{"formula": "melt-quenched amorphous Si-O-C (7 at.% O and 6 at.% C, balance Si, density 2.470 g/cm³)", "xc": "r2SCAN+rVV10", "remark": "a learned potential made the glass; this method failed its lab check; its conductivities tend to be low", "thermal conductivity at 300 K from Allen-Feldman theory [W m⁻¹ K⁻¹]": 0.734, "α(300 K) [mm²/s]": 0.409}